Simulation summary

Task: estimate the r2SCAN result for a K interstitial (K$_\text{i}$) in ferroelectric lithium niobate (remark: the guest may have taken a host atom's site).
Answer: r$_{min}$(K–O), charge state q = +1 2.30 Å